DFT results

## RuO₄* → RuO₃* + O* on Ru(0001) already carrying 7.9 × 10¹⁴ NH/cm², lateral cell area: 1.02 nm²
optB88-vdW//rev-vdW-DF2 results
remark: the same calculation in rev-vdW-DF2 missed its lab check on clean surfaces' barriers; the layer rearranges into a higher form than its reference, and a lower one may exist; an adsorbed state may be short-lived; the top lies below the separated reactants or products
transition-state energy relative to the adsorbed reactant: -0.04 eV

## normal Si-O bond near the interface of a-La₂O₃ on a-SiO₂, 2.7 Å into the amorphous SiO2 from interface 1, total charge 0, reaction: Si-O + H2O → Si-OH + H-O
r2SCAN+rVV10 results
remark: one path at one site in one model; more than one step, with one saddle converged; not checked against measurements
energy at the top of the minimum-energy path relative to the unreacted neutral site and isolated H₂O: 0.50 eV

## amorphous hydrogenated silicon-rich nitride (SiN:H) with 13 atomic percent hydrogen (simulation cell Si₅₂N₅₆H₁₆), reaction Si-N + H2O → Si-OH + H-N of one molecule with one Si-N bond, typical-bond average, N = 3
r2SCAN+rVV10 results
remark: this method missed its lab check on reaction energies; the glass is a bond-switching model; many such bonds gave no path; at some sites the attacked bond doesn't fully break
ΔE_rxn (vs. free molecule + empty glass, negative = favourable): 0.52 eV

## CF₃⁻ formation from Si(CF₃)₃ by gas-phase DEA with loss of neutral Si(CF₃)₂
PBE0-D3(BJ)//ωB97X-D3(BJ) results
remark: not checked against measurements
thermochemical threshold at 0 K: 0.88 eV

## supported Ni_3 cluster on a single layer of WSe₂, lowest-energy flat-lying configuration
r2SCAN+rVV10 results
remark: the flat form isn't level
shortest Ni-Ni distance in the cluster: 2.38 Å
shortest bond length to surface Se: 2.20 Å
Q_Bader of the cluster: 0.21 e
cluster-projected net spin moment, Hirshfeld scheme: 0.0 Bohr magnetons
cluster adhesion energy referenced to the unrelaxed gas-phase cluster in its supported shape (positive means bound): 4.50 eV

## low-density a-InGaZnO₄ (ρ = 4.75 g/cm³), O atom (bonded to 2 In and 2 Zn; 3.26 Å from the defect) at interstitial H (charge +1; as a hydroxyl; nearest metals Zn at 2.4 Å, In at 2.5 Å, Zn at 2.8 Å, Zn at 2.9 Å and Ga at 3.2 Å)
HSE06 on r2SCAN geometries results
remark: such values missed their lab check; a learned potential made the glass; includes a lasting rearrangement of the glass
NQCC C_Q for ¹⁷O: -2.75 MHz

## Ga-Zn-O in the amorphous phase (Ga:Zn at. ratio 1:2), Zn atom (with a share of the trapped electrons; neighbours O at 2.01, 2.04 and 2.08 Å; nearest metal Zn at 2.50 Å; 1.87 Å from the defect) at an O vacancy holding one H (charge -1; as H on metal; the missing O was bonded to 4 Zn; nearest metals Zn at 1.6 Å, Zn at 1.8 Å, Zn at 1.9 Å, Zn at 2.1 Å and Zn at 2.9 Å)
LAK on r2SCAN geometries results
remark: such values missed their lab check; a learned potential made the glass; it may ionize in a larger cell; metals trap two of the electrons, and in HSE06 such forms are almost never as stable as charge +1
⁶⁷Zn quadrupole coupling C_Q (eQV_zz/h): -17.2 MHz
quadrupolar asymmetry parameter ηQ: 0.88

## β-Si₃N₄(0001) termination carrying 6.0 NH₂ + 6.0 NH per nm², Si atom (in Cl2H2NSi; bonded to N and 2 Cl, and to N of the surface) of the adsorbed product of the step N-SiCl3* + NH3 → N-SiCl2(NH2)* + HCl (earlier: SiCl4 binds at N-H and loses Cl as HCl), coverage 0.67 × 10¹⁴ cm⁻²
HSE06 ΔSCF on r2SCAN+rVV10 geometries results
remark: its lab check passed, but had no case like this; the product may have lower forms
binding energy Eb of the silicon 2p3/2 level with respect to the vacuum level of the surface without adsorbates (calibrated to one measured line): 106.50 eV
ΔBE(Si 2p3/2) vs. the substrate peak: 1.82 eV